Computed values

| Formula | Symmetry | Method | Result |
|---|---|---|---|
| Bi2 P1 Te3 | Cm | r²SCAN+D3(BJ) | crystal density 7.201 g/cm³; avg. NN distance rNN 2.845 angstrom; lattice parameter a 49.52 angstrom; b lattice parameter 4.241 angstrom; lattice parameter c 7.386 angstrom; conventional unit-cell parameter β 98.42 ° |
| O3 Pb1 Zn1 | R-3 | HSE06 hybrid DFT | crystal density 8.707 g/cm³; avg. NN distance rNN 2.067 angstrom |
| NbAlW2Ru4Co8 | I4mm | r2SCAN meta-GGA | crystal density 11.51 g/cm³; avg. NN distance rNN 2.520 angstrom; lattice parameter a 5.196 angstrom; lattice parameter c 14.56 angstrom; average Al-site bond length (12 nearest neighbors) 2.590 angstrom |
| Sc2CrNi9 | P4/mmm | r2SCAN meta-GGA | crystal density 7.783 g/cm³; avg. NN distance rNN 2.516 angstrom; lattice parameter a 3.620 angstrom; lattice parameter c 10.91 angstrom; average Ni-site bond length (12 nearest neighbors) 2.564 angstrom |